Simulation summary

compound & space group & case & theory & remark & result \\
\hline
amorphous Ga-Zn oxide (Ga:Zn = 5:1) & - & Ga atom (bonded to 4 O; 2.31 Å from the defect) at an O vacancy (charge +2; the missing O was bonded to 3 Ga; nearest metals Ga at 2.3 Å, Ga at 2.3 Å, Ga at 2.6 Å, Ga at 2.8 Å and Ga at 3.5 Å) & HSE06 on r2SCAN geometries & such values missed their lab check; a learned potential made the glass & ⁷¹Ga quadrupole coupling C_Q (eQV_zz/h) -31.9 MHz \\
zinc-blende carborundum & - & interstitial argon atom & r2SCAN with HSE06 band edges & the carriers may be the host's own; a lower state may be missing; such peaks were too low in GaN & emission maximum assuming radiative hole capture by a center of charge +1 1.09 eV \\
Si–O bond cleavage in SiF$_{3}$-OB(OH)$_{2}$ (a borosilicate glass cluster model) by OH⁻ in aqueous solution & - & microsolvated by 3 extra waters, 1 mol/L etchant, associative route & ωB97M-V/SMD//B3LYP-D4 & this method missed its lab check & free energy of the product complex with respect to the isolated reactants at 25 °C -86.3 kJ mol⁻¹ \\
bare ruthenium(0001) & - & TiBr4 adsorbed, 1.01 nm² surface unit cell, gas-phase pressure of 10 Pa & transition-state theory on r2SCAN+rVV10 & the adsorbed molecule has a nearly broken bond & log10 of the equilibrium fractional coverage by the intact molecule at 250 °C, ignoring reactions 0.0 \\
amorphous InGaZnO4 of low density (5.24 g/cm³) & - & Ga atom (neighbours O at 1.89, 1.92 and 2.02 Å; H at 1.53 Å; nearest metal In at 3.04 Å; 1.53 Å from the defect) at interstitial H (charge -1; as H on metal; nearest metals Ga at 1.5 Å, Ga at 2.8 Å, Zn at 3.0 Å, Ga at 3.1 Å and Zn at 3.7 Å) & LAK on r2SCAN geometries & such values missed their lab check; a learned potential made the glass; usually not the lowest form at this charge; the sign means little, as η is near 1 & ⁷¹Ga quadrupole coupling C_Q (eQV_zz/h) -46.4 MHz; electric field gradient asymmetry parameter 0.92 \\
surface-bound SiI$_{2}$ on silicon-terminated CoSi$_{2}$(111) & - & - & detailed balance with unit sticking on r2SCAN+rVV10//rev-vdW-DF2 & the same calculation in rev-vdW-DF2 missed its lab check on binding energies & desorption rate constant at 200 °C, log10(k/s⁻¹) -12.6; desorption rate constant at 300 °C, log10(k/s⁻¹) -7.4; desorption rate constant at 400 °C, log10(k/s⁻¹) -3.8 \\
polar orthorhombic (Pca21) Hf0.5Zr0.5O2 with La on 6.25% of the cation sites and Ta on 6.25% of the cation sites & - & stress-free, one quasi-random Hf14Zr14La2Ta2O64 cell, single domain, axis 1 the long one and 3 along the polarization as counted from fluorite & HSE06 & not checked against measurements & piezoelectric stress constant e33 -1.50 C/m2; piezoelectric stress constant e31 -2.30 C/m2; piezoelectric stress constant e32 -1.59 C/m2; piezoelectric stress constant e15 -0.36 C/m2; piezoelectric stress constant e24 0.59 C/m2 \\
gaseous MoF5(NHMe) & - & name: pentafluoro(methylamido)molybdenum & binary-encounter-Bethe (BEB) theory on Hartree-Fock orbitals with an ωB97M-V threshold & not checked against measurements; Hartree-Fock's electronic state may differ from DFT's & total electron-impact ionization cross section Q$_{ion}$(100 eV) 12.1 Å²; total electron-impact ionization cross section Q$_{ion}$(200 eV) 11.1 Å²; total electron-impact ionization cross section Q$_{ion}$(500 eV) 7.32 Å²; total electron-impact ionization cross section Q$_{ion}$(1000 eV) 4.65 Å² \\
(10$\bar{1}$4) facet of MgCl$_{2}$ & - & reaction Mg* + 2 Cl* + HNMe2(g) → Mg vacancy + MgCl(NMe2)(g) + HCl(g) at a top Mg atom (originally bonded to 5 Cl), 1.56 nm² surface cell & HSE06-D3(BJ)//r2SCAN+rVV10 & r2SCAN+rVV10 missed its lab check on which materials etch & overall ΔE per removed atom 5.10 eV \\
amorphous SiO2 with 4.1 OH per nm² & - & reaction O-H* + Ru(EtCp)(NC4H4) → O-Ru(EtCp)* + pyrrole (Ru(EtCp)(NC4H4) = (ethylcyclopentadienyl)(pyrrolyl)ruthenium) at a full inhibitor layer of bis(dimethylamino)dimethylsilane (bound by SiMe2(NMe2)2 + H* → SiC4H12N* + C2H7N; 2.1 per nm²), 1.45 nm² cell & r2SCAN+rVV10 & not checked against measurements; one patch of a glass that a learned potential made; the slab has a lower form & E(adsorbed products) − E(separated reactants) 0.40 eV; reaction energy from the separated reactants to the separated products 1.28 eV \\
Co(CH3C(CH2)CH3)(tmeda)Cl adsorbed on Al/Co-terminated CoAl(110) & - & tmeda: tetramethylethylenediamine & rev-vdW-DF2 & a bond is so stretched that an adsorbate may be little more than its pieces & total net Bader charge summed over the adsorbate atoms -1.27 e; ΔΦ$_{ads}$ at an area of 1.6 nm² per adsorbate -1.44 eV; highest harmonic wavenumber of the adsorbate 3084 cm⁻¹ \\
bare tungsten(110) versus amorphous SiO$_{2}$, OH coverage 4.1 nm⁻² & - & initial uptake of (cyclopentadienyl)tris(dimethylamido)hafnium after the inhibitor acetylacetone (enol) (100 Pa; a layer with a one-molecule gap in each cell wherever it stays), precursor partial pressure 10 Pa & transition-state theory on rev-vdW-DF2//r2SCAN+rVV10 (no better than guessing on published processes) & this method missed its lab check on sticking probabilities; first steps on ideal surfaces, not a film's selectivity; one patch of a glass that a learned potential made; the limits are for a further step that takes 1 s or no time; the slab has a lower form; this approach missed its lab check on selectivity; uptake on W(110) may be too high & lower limit of log_10[R$_{uptake}$(W(110))/R$_{uptake}$(SiO$_{2}$)] at 150 °C -1.1; log10(uptake rate on W(110) / uptake rate on SiO$_{2}$) at 150 °C, upper limit 0.0 \\
intermediate of the gas-phase abstraction MoO2I2 + H → MoO2I + HI & - & doublet, with both the old and the new bonds & ωB97M-V//ωB97X-D3(BJ) & not checked against measurements & H$_{rel}$ (298 K, separated reactants as zero) -90.1 kJ mol⁻¹ \\
gas-phase reaction Al(CH3)ClF → Al(CH3)Cl + F & - & - & r2SCAN-D4//PBE0-D3(BJ) & not checked against measurements & enthalpy of reaction at 298 K 642.6 kJ mol⁻¹ \\
amorphous Ga2O3 & - & O atom (bonded to 3 Ga; 2.98 Å from the defect) at interstitial H (charge +1; as a hydroxyl; nearest metals Ga at 2.5 Å, Ga at 2.6 Å, Ga at 2.9 Å, Ga at 3.0 Å and Ga at 3.3 Å) & HSE06 on r2SCAN geometries & such values missed their lab check; a learned potential made the glass & NQCC C_Q for ¹⁷O 5.38 MHz \\
amorphous In-Ga-O with In:Ga = 1:5 & - & O atom (bonded to 1 In and 2 Ga; 3.42 Å from the defect) at interstitial H (charge -1; as a hydroxyl; nearest metals Ga at 2.6 Å, Ga at 2.6 Å, In at 2.8 Å, Ga at 3.1 Å and Ga at 3.1 Å) & HSE06 on r2SCAN geometries & such values missed their lab check; a learned potential made the glass; metals trap two of the electrons, and in HSE06 such forms are almost never as stable as charge +1 & NQCC C_Q for ¹⁷O 6.51 MHz \\
cubic scandium sesquioxide & - & magnesium incorporated on the scandium sublattice next to nitrogen incorporated on the oxygen sublattice, charge +2, C1 symmetry, atom: the defect's N, with 1 O, 1 Mg and 2 Sc as neighbours & r2SCAN & - & maximum eigenvalue of the atom's 3×3 on-site Hessian block (all other atoms frozen) 55.6 eV/Å²; on-site IFC (intermediate axis, other atoms fixed) 5.18 eV/Å²; smallest eigenvalue of the on-site force-constant matrix with all other atoms held fixed 2.31 eV/Å² \\
[1$\bar{2}$10] symmetric tilt grain boundary with boundary plane (10$\bar{1}$3) in hcp Zr & - & - & r2SCAN & - & minimum Zr-Zr distance 2.96 angstrom \\
*SiH$_{3}$N(C(CH$_{3}$)(NCH$_{3}$))(CH$_{3}$) → *SiH$_{2}$N(C(CH$_{3}$)(NCH$_{3}$))(CH$_{3}$) + *H on δ-Ni$_{2}$Si(100) (Ni-term., b < a < c) & - & - & rev-vdW-DF2 & it probably has a faster way to split & r(Si···H) of the scissile bond in the transition structure 2.03 angstrom; TS imaginary mode frequency with a frozen slab (absolute value) 342 cm⁻¹; net atomic Bader charges summed over the adsorbate in the transition state 0.01 e; ZPE correction to the forward barrier -0.04 eV \\
the gas-phase dissociative electron attachment e⁻ + NEt3 → NEt2 + C2H5⁻ & - & parent molecule: triethylamine & ωB97M-V//ωB97X-D3(BJ) & not checked against measurements & thermodynamic energy threshold E$_{thr}$ at 0 K 3.37 eV \\
aqueous cleavage of the B-O bond of [B(OH)2F-OSiH3]⁻ (a cluster model of borosilicate glass) by acid hydrolysis with H3O⁺ & - & dissociative reaction path, 1 M etchant, 3 added explicit waters & LC-ωPBE-D3(BJ)/SMD//B3LYP-D4 & this method missed its lab check & activation free energy at 25 °C (largest rise from the reactants or any earlier minimum) 38.2 kJ mol⁻¹; log10 k (Eyring, per bond, k in s⁻¹, 25 °C, 1 M etchant) 6.1 \\
the reaction BN* → B* + N* on Al-terminated Al3Ti(110) & - & - & harmonic transition-state theory on rev-vdW-DF2 & this method missed its lab check on barriers; the surface itself rearranges & base-10 logarithm of the per-site reverse rate constant in s⁻¹ at 300 °C and unit coverages 9.2 \\
hafnon (hafnium(IV) silicate) & - & oxygen vacancy defect next to an oxygen vacancy defect, lowest-energy structure taken separately for each charge & HSE06 & the supercell may bias an open shell's anisotropy; not checked against measurements & strain derivative of the defect formation energy, dE_f/dε, for biaxial tension in the (001) plane, q = +1, E$_{F}$ at the VBM -9 meV/%; strain derivative of the defect formation energy for uniaxial stress along [100] (tensile strain positive), charge state +1, E$_{F}$ at the VBM, minimum over defect orientations -38 meV/%; maximum strain derivative of the defect formation energy over orientations, uniaxial tension along [100], charge state +1, Fermi level at the VBM 29 meV/% \\
single Ru atom on freestanding 1H-MoS$_{2}$ monolayer with an S divacancy formed by removing the top and bottom S atoms of one column & - & - & r2SCAN+rVV10 & this method missed its lab check & E$_{bind}$ at the most favourable binding site, free-atom reference, positive when bound 4.72 eV; relative energy of the permeation transition state (reference: isolated atom) -1.98 eV; energy change on moving one Ru atom from the bulk to its most stable site 1.96 eV; transition-state energy for passing through the sheet, relative to bulk Ru 4.69 eV; most favourable site energy, adatom on the perfect sheet taken as zero -1.87 eV; energy change from an adatom on the pristine sheet to the transition state for crossing the sheet 0.87 eV \\
monoclinic HfO2 & P21/c & interstitial O, net spin 0 μB at charge +2 and 1 μB at charge +1 & HISS + one-dimensional multiphonon theory with HSE06 coupling & a lower electronic state was found; the carrier changes its orbital on the way; the host also self-traps holes; such values missed their lab check badly, and real capture can be far faster & direct multiphonon hole capture cross-section at 300 K, charge state +1 4.6e-20 cm² \\
pašavaite (Pd$_{3}$Pb$_{2}$Te$_{2}$) & - & r2SCAN cell and atomic positions, with b > c > a & r2SCAN & - & average carrier speed at the Fermi level 6.52 ×10⁵ m/s \\
the reaction CF3C(O)CC(O)O* → CF2C(O)CC(O)O* + F* on Cu(111) & - & - & optB88-vdW//rev-vdW-DF2 & the same calculation in rev-vdW-DF2 missed its lab check & transition-state energy relative to the adsorbed reactant 0.81 eV \\
Si(111) with a full layer of H, one on each top Si atom & - & etch step (*Si)Si(OH)3 + OH(g) → *Si• + Si(OH)4(g) (OH• breaking the last Si-Si back bond; once the site has reacted with 2 H2O), 1.15 nm² surface cell & rev-vdW-DF2//r2SCAN+rVV10 & r2SCAN+rVV10 missed its lab check on barriers; its electronic state is in doubt; no saddle was found; semilocal DFT tends to lower or remove radicals' barriers & effective barrier including desorption, defined as the largest rise from any state to a later state 0.41 eV \\
gas-phase dissociative electron attachment e⁻ + RuCpEt → RuCp + C2H5⁻ & - & - & r2SCAN-D4//ωB97X-D3(BJ) & not checked against measurements & thermodynamic energy threshold E$_{thr}$ at 0 K 3.52 eV \\
Ti(0001) whose terrace holds 0.8 Cl atoms per nm² & - & etch step *TiCl + *Cl → TiCl2(g) (the Ti is an adatom, and takes Cl from the terrace), 1.19 nm² surface cell & rev-vdW-DF2//r2SCAN+rVV10 & not checked against measurements; its electronic state is in doubt; r2SCAN+rVV10's magnetism here may be an artefact; the open-shell product is less sure; the saddle may be that of another motion & effective barrier including desorption, defined as the largest rise from any state to a later state 4.91 eV \\
the gas-phase ion-pair formation e⁻ + IrF2Cl2 → IrFCl2⁺ + F⁻ + e⁻ & - & - & B2GP-PLYP-D3(BJ)//ωB97X-D3(BJ) & not checked against measurements; a ground state's spin is unsure & thermodynamic energy threshold E$_{thr}$ at 0 K 9.62 eV \\
MoCl$_{5}$⁺ + OH + 2e⁻ channel in electron ionization of gas-phase MoCl$_{5}$(OH) & - & - & PBE0-D3(BJ)//ωB97X-D3(BJ) & not checked against measurements & thermodynamic energy threshold E$_{thr}$ at 0 K 11.03 eV \\